Calculated properties

1. Si(111) slab with Cl surface coverage of 11.7 atoms per square nanometre, built from the bare (2×2) surface with adatoms and rest atoms, reaction Cl(g) → Cl(surface), 1.53 nm² cell: RPBE//r²SCAN+rVV10 (remark: r2SCAN+rVV10 missed its lab check on metals; a rebuilt layer, which a real surface needn't reach) average ΔE of reaction over the coverage range from zero to the present coverage -3.15 eV